atomic N on Ru(0001)-(1×1)-H (H in fcc hollows), surface coverage 0.99 /nm²; vdW-DF2 (remark: at best metastable, as a reacted form is lower in r2SCAN+rVV10; a bond of the surface opens); min. d(N–Ru), adsorbate N to surface Ru: 1.97 Å